Simulation summary

With r2SCAN meta-GGA, we obtain for an O atom (neighbours Ga at 1.89 Å (which has 4 O), In at 2.16 Å (4 O), In at 2.30 Å (5 O), In at 2.39 Å (5 O); 2.77 Å from the defect) at interstitial H (charge -1; as H on metal; nearest metals Zn at 1.6 Å, In at 2.0 Å, In at 3.3 Å, In at 3.3 Å and Zn at 3.4 Å) in amorphous In-Ga-Zn oxide (In:Ga:Zn = 5:1:6) (remark: such values missed their lab check; a learned potential made the glass; usually not the lowest form at this charge) a ¹⁷O C_Q of -3.71 MHz and an EFG tensor asymmetry of 0.78.
Calculations on Y on Zr's site next to a vacancy of O in HfZrO4 [Pc] (an ordered alloy, in its lowest form at each charge) with DD-r2SCAN (remark: the supercell may bias an open shell's anisotropy; not checked against measurements) yield a biaxial strain coefficient of the formation energy, (001) plane, tensile strain positive, charge state q = 0 of -45 meV/% and a strain derivative of the defect formation energy under uniaxial tension along [100], charge state 0 of -9 meV/%.
Calculations on a bilayer of GaSe-type In2SSe (S-In-In-Se from the bottom) in AbbA BccB stacking (stacking notation starts at the bottom, capitals mark anions) with r2SCAN+rVV10 yield an interlayer distance between facing atomic planes of 3.068 angstrom, a rigid-layer shear (C) mode frequency of 13.8 cm-1 and an interlayer breathing mode frequency in the rigid-layer approximation of 24.3 cm-1.
Calculations on a bilayer of GaSe-type GaInS2 (S-Ga-In-S from the bottom) in AbbA BccB stacking (sites lettered from the bottom, anions in capitals) with optB86b-vdW (remark: not checked against measurements) yield a vacuum-aligned VBM (upper-side vacuum) of -6.535 eV and a conduction band edge with respect to the vacuum level above the slab of -5.133 eV.
Calculations on the complex formed by Hf substituting for In and the F interstitial in monoclinic indium gallium zinc oxide (InGaZnO₄) [P2/m] (ordered-cation cell, In site, coordination number 6 (O), d_avg = 2.19 Å, M = 0 μB (q = +2), M = 1 μB (q = +1)) with HSE06 hybrid DFT (remark: the same atoms are lower as another defect) yield a ΔQ in the one-dimensional configuration coordinate diagram (+2/+1) of 4.48 amu^½ Å and a maximum atomic displacement between charge states +2 and +1 of 0.45 angstrom.
Calculations on one adsorbed P atom on an Pt(100) substrate with transition-state theory on PBEsol with r2SCAN+rVV10's prefactor (remark: the same calculation in r2SCAN+rVV10 missed its lab check on barriers) yield a hopping rate per path in the easiest direction at 25 °C of 5.5e-12 s⁻¹, a hopping rate per path in the easiest direction at 100 °C of 3.6e-07 s⁻¹, a hopping rate per path in the easiest direction at 250 °C of 0.11 s⁻¹ and a hopping rate per path in the easiest direction at 400 °C of 130 s⁻¹.
Calculations on Cl/NiAl(110) (Al/Ni termination, Ni precoverage 22.4 nm⁻²) (in-plane cell area 0.94 nm²) with rev-vdW-DF2 (remark: this method missed its lab check on clean surfaces; the surface itself rearranges; the layer rearranges into a lower form than its reference) yield an adsorption energy (negative values indicate binding) of -3.76 eV and a ΔE_ads relative to the clean surface (positive = weaker adsorption) of -0.44 eV.
Calculations on the etch step (*O)3SiCl + HCl(g) + H2O(g) → (*O)2SiCl2 + *OH + H2O(g) (HCl breaking the Si-O back bond, with H2O as the proton's relay) on single-silanol-terminated (101) surface of α-cristobalite SiO₂ with a hydroxyl density of 4.9 nm⁻² (simulation cell of 1.63 nm²) with RPBE//r2SCAN+rVV10 (remark: r2SCAN+rVV10 missed its lab check on barriers; a higher saddle may lie on the way; a lower path may exist) yield an energy of the transition state with respect to the infinitely separated reactants of 1.96 eV and a reverse activation barrier with respect to the adsorbed final state of 0.55 eV.
Calculations on the band of the antisymmetric Si-N stretch of N bonded to Hf and three Si (the higher in wavenumber of 2 such; 2 modes per cell) at the reacting site after the step N-H* + HfCl4 → N-HfCl3* + HCl on a-Si₃N₄ surface model with NH₂ and NH terminations (areal densities of 4.3 and 4.3 nm⁻², respectively) (in-plane cell area of 1.2 nm²) with rev-vdW-DF2 (remark: one small patch, and a learned potential made the glass; the product may have lower forms) yield an average bond length for the stretching mode of 1.785 angstrom.
With r2SCAN molecular dynamics, we obtain for one impact of a neutral 25 eV H atom on monolayer hexagonal BN (h-BN), freestanding (incident along the normal, on a line that passes 0.71 Å from B at the top and 0.73 Å from N at the top, slab at 0 K) (remark: not checked against measurements; one trajectory, not a mean) a kinetic energy of the transmitted H of 20.85 eV, a share of its energy that the transmitted H keeps of 83.4 %, an exit angle of the transmitted H (from the normal) of 8 degrees and a scattering angle of the transmitted H (from its incident direction) of 8 degrees.
With RPBE, we obtain for a 2-atom Fe cluster on Cu(100) (lowest form found, unreacted with the surface) (remark: the same calculation in r2SCAN+rVV10 missed its lab check) an E_b/n relative to isolated adatoms (positive = attractive) of 0.44 eV, an adatom detachment energy (one atom, final state an isolated adatom) of 0.89 eV, an E_f/atom, referenced to the bulk metal of 1.33 eV and an energy released per atom on forming the adsorbed cluster from free gas-phase atoms (positive if exothermic) of 2.94 eV.
Calculations on P substituting for Al at the coincidence interface of Al-terminated θ-CuAl2(001) with Ti(0001) (one solute atom per 1.08 nm², matched at 3:15 surface cells, rotated by 15°, Ti strained by 0.1% and -3.6%) with r2SCAN meta-GGA (remark: not checked against measurements; an idealized interface, with no sites tried inside the Ti; the partner has distorted; may depend strongly on the coverage; the host has moments that may be an artifact; the interface was relaxed in a higher electronic state; the conductor would break within itself first; the fracture surfaces are metastable) yield an E_FS^seg, bulk CuAl₂ substitutional site to CuAl₂ fracture surface (negative if bound) of -0.66 eV.